DFT results

With hybrid DFT (HSE06), we obtain for Cu2Mn3O8 (C2/m) a theoretical Eg (direct) of 2.68 eV.